Simulation summary

CuTa2S4 (P3m1) / r2SCAN+rVV10 / ΔH$_{f}$ -1.07 eV atom⁻¹
CdBe2Se3 (Cmc21) / r2SCAN+rVV10 / magnetic moment per atom 0.00 μ_B/atom
Li$_{7}$W$_{5}$O$_{16}$ (P1, no. 1) / r2SCAN+U / calculated density 6.94 g/cm^3 / energy relative to the most stable decomposition products 57 meV/atom
cubic zirconium vanadate (Pa-3, no. 205) / r2SCAN+U / theoretical energy gap 3.01 eV [experiment: optical gap = 2.05 eV (ceramic, 298 K, UV-vis absorption)]
ScHBr$_{2}$ (P6$_{3}$/mmc, no. 194) / diffusion Monte Carlo on cohesion (with LDA's fixed nodes, against r2SCAN) / change in cohesive energy on going from DFT to diffusion QMC 0.02 eV atom⁻¹
ordered CdSe$_{0.25}$S$_{0.75}$ (Pmn2$_{1}$, no. 31), (120) slab / r2SCAN+rVV10 / E$_{surf}$ 0.51 J m⁻²
CaIn$_{3}$ (Pm-3m, no. 221) / r²SCAN / shear modulus of elasticity 25 GPa / elastic modulus 64 GPa
Zr$_{6}$FeSb$_{2}$ (P-62m, no. 189) / r²SCAN / shear modulus of elasticity 54 GPa / elastic modulus 139 GPa
Sr$_{4}$Hf$_{3}$O$_{10}$ (I4/mmm, no. 139) / the RPA on the bulk modulus (on r2SCAN's orbitals) / bulk modulus in the random-phase approximation 160.4 GPa
Cs$_{2}$Na$_{4}$Co$_{2}$O$_{5}$ (P4$_{2}$/mnm, no. 136) / r2SCAN+rVV10 / calculated density 4.33 g/cm^3 / energy relative to the most stable decomposition products -6 meV/atom / cohesive energy per atom 3.74 eV atom⁻¹
SrGdNiO4 (I4mm) / r²SCAN / theoretical energy gap 0.00 eV
BaGa$_{2}$Te$_{4}$ (P4/nbm, no. 125) / r2SCAN+rVV10 / volume per atom 34.7 A^3/atom
YIrSn (Pnma) / r²SCAN / calculated density 10.43 g/cm^3 / energy relative to the most stable decomposition products -73 meV/atom / cohesive energy per atom 5.74 eV atom⁻¹ / D(E$_{F}$) 0.47 per eV per atom
Cu$_{2}$HgSiSe$_{2}$S$_{2}$ (C2, no. 5) / r2SCAN+rVV10 / shear modulus of elasticity 27 GPa / elastic modulus 73 GPa
Hg$_{2}$CdS$_{3}$ (Cmc2$_{1}$, no. 36) / r2SCAN+rVV10 / B$_{0}$ 62 GPa
HfNi$_{2}$B$_{2}$ (I4/mmm, no. 139) / r²SCAN / magnetic moment per atom 0.00 μ_B/atom